## Cs2Sb (space group Pnma), (100) surface, 16.0 Å film
PET-MAD-S 1.6+D3(BJ) (machine-learned potential) results
surface energy: 0.2 J/m²

## Ba3LaSn2O9 (space group P-3m1, No. 164), neutral oxygen vacancy defect (v_O) (6-fold site), 30-atom cell
optB88-vdW results
D(E) averaged from about 0.4 eV below to about 0.4 eV above E_F: 0.001 states/eV per atom

## Ni2CuGe4(10-11) surface (space group R-3m, No. 166), 9.8 Å film
DFT (PBEsol) results
D(E) averaged from about 0.2 eV below to about 0.2 eV above E_F: 0.346 states/eV per atom

## Sb2STe2 (space group R-3m, No. 166)
r2SCAN+rVV10 results
formation energy: -0.2 eV per atom

## Th2Al2C3 (space group Pnnm, No. 58)
DFT (PBEsol) results
V/N: 15 Å^3/atom

## ScInGa2N4 (space group C2/m), neutral N vacancy (next to 3 Ga, 1 In and 2 Sc), 32-atom cell, from the pure elements
DFT-LDA results
remark: doubtful: it includes the strain energy of another functional's geometry
defect formation energy: 3.1 eV

## Cu6Ru6NbIr3 (space group P3m1, No. 156)
PET-OMat-S (machine-learned potential) results
V/N: 14 Å^3/atom

## Mg4NiZn (space group Fmmm), Sn substituting for Zn, 1 in 4
r2SCAN meta-GGA results
a-axis length: 9.136 Å
unit-cell parameter b: 9.146 Å
lattice parameter c: 10.86 Å
doped-site bond distance d_avg, averaged over the 10 nearest neighbours: 2.879 Å
per-atom volume change ΔV/V_0: 2.711 %

## MnIr2Co (space group P4/mmm, No. 123), substitutional vanadium on the manganese site, 1 in 8
DFT (PBEsol) results
D(E) averaged from about 0.4 eV below to about 0.4 eV above E_F: 1.031 states/eV per atom
spin polarization around the Fermi energy: 39.82 %
net spin magnetic moment per cell: 13.64 Bohr magnetons
largest local magnetic moment (spin contribution): 2.578 Bohr magnetons

## SrCuF4 (space group I4/mcm, No. 140), substitutional chlorine on the fluorine site (Cl_F), 1 in 16
r2SCAN meta-GGA results
substitution energy: 2.4 eV

## Nb2MoVS8 (space group Pmm2, No. 25), neutral sulfur vacancy defect (Va_S) (next to 2 Mo and 1 Nb), 24-atom cell
rVV10 results
D(E) averaged from about 0.4 eV below to about 0.4 eV above E_F: 0.488 states/eV per atom
spin polarization around the Fermi energy: -16.59 %
net spin magnetic moment per cell: 3.92 Bohr magnetons
largest local magnetic moment (spin contribution): 1.024 Bohr magnetons

## LiAg3Cl4 (space group I-42m, No. 121)
PET-OMAD-S (machine-learned potential) results
modulus of rigidity (Hill average): 3.19 GPa
Hill Young's modulus E_H: 9.26 GPa
second-order elastic constant C11: 36.11 GPa
second-order elastic constant C12: 32.23 GPa
second-order elastic constant C13: 31.09 GPa
second-order elastic constant C33: 34.74 GPa